Simulation summary

Formula & Case & Method & Remark & Isotropic ⁹¹Zr hyperfine coupling a [MHz] \\
\hline
monoclinic ZrO2 & Cr on the Zr site (CrZr), charge +1, spin 1/2, about C1 symmetry, nucleus: Zr with 7 O at 2.03 to 2.30 Å, 3.13 Å from the atom with the most spin & r2SCAN on HSE06 geometries & hardly checked against measurements for such a metal; the isotropic part is numerically unsure by about 3 MHz; the isotropic part lacks core polarization; in a test radical the isotropic part was over 25% off the all-electron value & -20.7 \\